| Formula | Space group | Theory | Calculated bandgap [eV] |
|---|---|---|---|
| Ti₈Ta₆Al | R3̄ | HISS | 0.0 |
| Mg₂Pt | I4/mcm | HSE12s | 0.0 |